formula  theory  remark  result
CH₂NH₂* dissociation into CH₂* and NH₂* on Mo(321)  harmonic transition-state theory on rev-vdW-DF2  this method missed its lab check on barriers  log10 of the forward rate constant in s⁻¹ (200 °C) 6.2; log10 of the forward rate constant in s⁻¹ (300 °C) 7.4; log10 of the forward rate constant in s⁻¹ (400 °C) 8.3; log10 of the backward rate constant in s⁻¹ (300 °C, per site at unit coverages) -3.9
dissociation of adsorbed Al(CH₃CH(CH₂)CH₃)(CH₃O) into adsorbed Al(CH₃CH(CH₂)CH₃) and CH₃O on Al-terminated Al₃Ta(110)  optB88-vdW//rev-vdW-DF2  the same calculation in rev-vdW-DF2 missed its lab check  activation barrier from the adsorbed reactant 0.81 eV